Calculated properties

MgB2O4 (space group I4_1/acd) by r2SCAN meta-GGA -> high-frequency relative permittivity 2.05, min ω_opt(Γ) -97 cm-1, maximum phonon frequency ω_max at Γ (with NAC) 1570 cm-1
ordered Ba0.75Sr0.25ZrO3 (space group Cmcm) by r2SCAN meta-GGA -> high-frequency relative permittivity 4.43, min ω_opt(Γ) -37 cm-1, maximum phonon frequency ω_max at Γ (with NAC) 798 cm-1
alpha-PbO2-type TiO2 by r²SCANh -> high-frequency relative permittivity 6.18, min ω_opt(Γ) 150 cm-1, maximum phonon frequency ω_max at Γ (with NAC) 874 cm-1 [measured: TiO2 (rutile, P42/mnm): electronic permittivity 7.37 (weighted mean over directions)]
TaAlO4 (space group Cmmm) by r2SCAN meta-GGA -> high-frequency relative permittivity 4.27, min ω_opt(Γ) 101 cm-1, maximum phonon frequency ω_max at Γ (with NAC) 859 cm-1, lowest polar phonon frequency 101 cm-1, Δn(0) 5.61
V2O5 (space group Cc) by r²SCAN+U -> high-frequency relative permittivity 5.12, minimum optical vibrational frequency 78 cm-1, maximum phonon frequency ω_max at Γ (with NAC) 1083 cm-1, largest principal refractive index 2.48, largest principal Born effective charge of V 9.07 e [measured: V2O5 (Pmmn): electronic permittivity 4]
CaLiAsO4 (space group P31c) by r2SCAN meta-GGA -> high-frequency relative permittivity 2.88, min ω_opt(Γ) 61 cm-1, maximum phonon frequency ω_max at Γ (with NAC) 919 cm-1, average polar-mode frequency ⟨ω⟩ 115 cm-1
Ti2DyLaO5S2 (space group Cmmm) by r2SCAN meta-GGA -> high-frequency relative permittivity 6.22, min ω_opt(Γ) 60 cm-1, maximum phonon frequency ω_max at Γ (with NAC) 1024 cm-1
NaScTi2O6 (space group R3) by PBE0 -> high-frequency relative permittivity 4.33, min ω_opt(Γ) 168 cm-1, maximum phonon frequency ω_max at Γ (with NAC) 829 cm-1
ordered Ga0.5Al0.5Sb0.75As0.25 (space group P-4m2) by r²SCANh -> high-frequency relative permittivity 11.11, min ω_opt(Γ) 58 cm-1, maximum phonon frequency ω_max at Γ (with NAC) 356 cm-1
AuHgMgLuS4 (space group P2/m) by HSEsol -> high-frequency relative permittivity 5.41, min ω_opt(Γ) 21 cm-1, maximum phonon frequency ω_max at Γ (with NAC) 426 cm-1
BeAl2HfN4 (space group Pc) by r2SCAN meta-GGA -> high-frequency relative permittivity 5.07, min ω_opt(Γ) 118 cm-1, maximum phonon frequency ω_max at Γ (with NAC) 894 cm-1, average polar-mode frequency ⟨ω⟩ 405 cm-1
KSiAsTe (space group Pca21) by r2SCAN meta-GGA -> high-frequency relative permittivity 6.21, min ω_opt(Γ) 32 cm-1, maximum phonon frequency ω_max at Γ (with NAC) 412 cm-1, average polar-mode frequency ⟨ω⟩ 124 cm-1
MgGa4Al7Nb3O24 (space group Cm) by r2SCAN meta-GGA -> high-frequency relative permittivity 4.02, minimum optical vibrational frequency 61 cm-1, maximum phonon frequency ω_max at Γ (with NAC) 894 cm-1, largest principal refractive index 2.24, largest principal Born effective charge of Nb 12.16 e
Bi14O20(SO4) (space group Cm) by HSE06 hybrid DFT -> high-frequency relative permittivity 4.53, min ω_opt(Γ) -18 cm-1, maximum phonon frequency ω_max at Γ (with NAC) 1148 cm-1
Al4B6O15 (space group R3) by r2SCAN meta-GGA -> high-frequency relative permittivity 2.58, min ω_opt(Γ) 172 cm-1, maximum phonon frequency ω_max at Γ (with NAC) 1499 cm-1
HfO2 (space group Pnma) by PBE0 -> high-frequency relative permittivity 3.59, min ω_opt(Γ) 22 cm-1, maximum phonon frequency ω_max at Γ (with NAC) 778 cm-1 [measured: HfO2 (phase not stated): electronic permittivity 4 (refractive index squared)]
Lu2O3 (space group Amm2) by PBE0 -> high-frequency relative permittivity 3.24, min ω_opt(Γ) 115 cm-1, maximum phonon frequency ω_max at Γ (with NAC) 681 cm-1 [measured: Lu2O3 (Ia-3): electronic permittivity 4]
MoV3O6 (space group R3) by HSE06, on the structure from r²SCAN+U -> high-frequency relative permittivity 6.54
VTiO4 (space group Aem2) by HSE06, on the structure from r²SCAN -> high-frequency relative permittivity 5.00
MoO3 (space group P6_3) by HSEsol -> high-frequency relative permittivity 5.18, min ω_opt(Γ) 159 cm-1, maximum phonon frequency ω_max at Γ (with NAC) 1039 cm-1 [measured: MoO3 (Pnma): electronic permittivity 5.7]
Pb2TiO4 (space group P42/mbc) by r²SCANh -> high-frequency relative permittivity 5.45, min ω_opt(Γ) -81 cm-1, maximum phonon frequency ω_max at Γ (with NAC) 670 cm-1
K2Hf3O8 (space group P2_1/m) by HSE06 hybrid DFT -> high-frequency relative permittivity 3.13, min ω_opt(Γ) 67 cm-1, maximum phonon frequency ω_max at Γ (with NAC) 974 cm-1
KFe3Ti3NbO12 (space group R3) by HSE06, on the structure from r²SCAN+U -> high-frequency relative permittivity 5.71
Al2FeO4 (space group I4_1/amd) by PBEsol+U -> high-frequency relative permittivity 3.70, minimum optical vibrational frequency 176 cm-1, maximum phonon frequency ω_max at Γ (with NAC) 793 cm-1, reciprocal effective permittivity for polarons (1/ε∞ − 1/ε0) 0.180